DFT results

## orthorhombic CsTlSiCl5Br in Imm2, orthorhombic
SevenNet-0 (machine-learned potential) results
E_form: -1.33 eV per atom

## B2 RhAl in Pm-3m
rVV10 results
average volume per atom: 13.8 A^3/atom

## MgNiCuZn in F-43m, at 5 GPa
WC results
D(E) averaged from about 0.2 eV below to about 0.2 eV above EF: 0.399 states/eV per atom
mean carrier speed at the Fermi energy: 8.095 10⁵ m/s

## rhombohedral LaRhCo2 in R-3m, rhombohedral
optB86b-vdW results
remark: doubtful: it includes the strain energy of another functional's geometry
E_form: -0.12 eV per atom

## rhombohedral In5Ga2P5As2 in R3m, rhombohedral, external pressure of 1 GPa
r²SCAN+D3(BJ)-ATM results
average volume per atom: 24.3 A^3/atom

## tetragonal LaPdGeO in P4/nmm, tetragonal
MACE-MPA-0 (machine-learned potential) results
remark: doubtful: it relaxed to a cell whose proportions differ from the given one's by over 8%; without LO-TO splitting
maximum zone-center phonon frequency (no LO-TO splitting): 371 1/cm

## tetragonal MgHgTe2 in P-4m2, tetragonal, +1% (001) biaxial strain
BLYP results
average volume per atom: 38.0 A^3/atom

## tetragonal InGa2AlAs4 in I-4, tetragonal
PBEsol results
average volume per atom: 24.0 A^3/atom

## orthorhombic IrGe2 in Pnnm, orthorhombic
r²SCAN results
average volume per atom: 17.1 A^3/atom

## tetragonal Mg2Zn3O5 in I-4m2, tetragonal, -2% (001) biaxial strain
rigid-ion Morse (force field) results
average volume per atom: 11.7 A^3/atom

## CaScCu2Si2 in P-3m1
r²SCAN-L results
average volume per atom: 17.6 A^3/atom

## cubic NaSrIrH6 in F-43m, cubic
PBEsol results
me*: 0.52 mₑ

## gamma-germanium(IV) nitride, uniaxial strain ε = -1.5% along [111]
LDA results
computed minimum direct band gap: 1.958 eV

## rhombohedral Ta2W3Mo2 in R-3m, rhombohedral
optB88-vdW results
remark: doubtful: it includes the strain energy of another functional's geometry
E_form: -0.13 eV per atom

## rhombohedral Sr2LiO2Br in R-3m, rhombohedral
r²SCAN results
crystal density: 3.697 g/cm3
mean nearest-neighbour (NN) spacing: 2.236 angstrom
unit-cell edge length a: 3.939 angstrom
length of lattice vector c: 29.50 angstrom
average of the 2 shortest interatomic distances from the Li site: 1.778 angstrom

## tetragonal BaLa2Ga3 in P4/mmm, tetragonal, constrained to the CaLa2Ga3 lattice
OFR2 results
D(E) averaged from about 0.2 eV below to about 0.2 eV above EF: 0.722 states/eV per atom

## rhombohedral YWN3 in R3c, rhombohedral, -3% strain along [11-20], no Poisson relaxation
r²SCAN results
total (electronic + ionic) dielectric constant: 66.1

## tetragonal CaAgZnSi2 in I-4m2, tetragonal, -1.5% (001) biaxial strain
LDA results
remark: without LO-TO splitting
maximum zone-center phonon frequency (no LO-TO splitting): 471 1/cm

## CaFe2SiP in I4mm
PBEsol+DMFT results
computed electronic band gap: 0.00 eV

## Cs2MgSnTe4 in I-42m
PET-OMat-S (machine-learned potential) results
single-crystal elastic constant C44: 5.81 GPa
polycrystalline Poisson's ratio ν (Hill average): 0.273
polycrystalline longitudinal sound velocity: 2.252 km/s
transverse acoustic velocity vT in polycrystalline form: 1.259 km/s
Debye temperature from elastic constants: 120.5 K

## Mg2RuIn2Ga in C2/m
PBEsol results
transverse acoustic velocity vT in polycrystalline form: 2.566 km/s
Debye temperature from elastic constants: 317.9 K

## monoclinic NaIn2GaI4 in P2/m, monoclinic
GW (G0W0 from r²SCAN) results
computed minimum direct band gap: 2.477 eV

## BiGaSO6 in P312
HSE06 results
computed electronic band gap: 3.74 eV

## tetragonal ScRuIn in I4mm, tetragonal
HSE06 results
computed electronic band gap: 0.77 eV